Calculated properties

| Compound | Symmetry | Case | Method | Remark | Result |
|---|---|---|---|---|---|
| ordered Mg0.5Zn0.5GeO3 | Cm, No. 8 | - | rSCAN | doubtful: it includes the strain energy of another functional's geometry | formation energy -1.91 eV atom⁻¹ |
| Ir2NiSi4Ta | Pm, No. 6 | - | DFT-PBE | - | atomic volume 14.3 Å³/atom |
| ordered PbZr0.5Hf0.5O3 | P4mm, No. 99 | - | MACE-MPA-0 (machine-learned potential) | without LO-TO splitting | highest-frequency Γ mode without LO–TO splitting 726 1/cm |
| NiPdPtRu3 | Pmm2, No. 25 | +2% (001) biaxial strain, out-of-plane dimension fixed | DFT-PBE | - | near-Fermi-level density of states (DOS, window half-width ≈ 0.2 eV) 1.603 states/eV per atom; E(ε) − E(0) 18.04 meV per atom; mean in-plane stress (negative in compression) 10.05 GPa |
| ordered InSe0.75S0.25 | P3m1, No. 156 | - | PBE+D3(BJ) | - | lowest optical phonon frequency at Γ (imaginary shown as negative) 15.46 1/cm |
| ordered In0.5GaAl0.5O3 | R3, No. 146 | - | DFT-PBE | - | harmonic mean of the directional hole effective masses 1.652 m_0 |
| Na3O8V2Y | P-3m1, No. 164 | - | DFT-r2SCAN | - | largest atomic spin magnetic moment 0.000 Bohr magnetons |
| Mo2S2SeTe | P3m1 | - | DFT-PBE | - | computed band gap Eg 0.00 eV |
| InN6Sc5 | Cmmm, No. 65 | (100) in-plane biaxial strain of +1% | DFT-PBE | - | harmonic mean of the directional hole effective masses 0.345 m_0; E(ε) − E(0) 2.587 meV per atom; mean in-plane stress (negative in compression) 3.617 GPa |
| Ba2O6SnTi | P4mm, No. 99 | - | SevenNet-l3i5+D3(BJ) (machine-learned potential) | - | formation energy -2.76 eV atom⁻¹ |
| C5GeSi6 | Cm, No. 8 | (001) in-plane biaxial strain of -1.2% | DFT-PBE | - | near-Fermi-level density of states (DOS, window half-width ≈ 0.4 eV) 0.085 states/eV per atom; E(ε) − E(0) 4.700 meV per atom; mean in-plane stress (negative in compression) -4.784 GPa |
| BN | P-6m2, No. 187 | (0001) in-plane biaxial strain of +2% | r2SCAN+rVV10 | doubtful: the k-points may have missed a band edge, or a crossing of bands | me* 0.76 m_0 |